Computed values

At the HSE06 on r2SCAN geometries level, an O atom (bonded to 1 Ga and 2 Zn; 2.84 Å from the defect) at interstitial H (charge -1; as H on metal; nearest metals Ga at 1.6 Å, In at 2.1 Å, In at 2.7 Å, Zn at 3.3 Å and In at 3.4 Å) in InGaZnO4 in the amorphous state (remark: such values missed their lab check; a learned potential made the glass; usually not the lowest form at this charge) shows a ¹⁷O quadrupolar coupling constant C_Q of 5.54 MHz.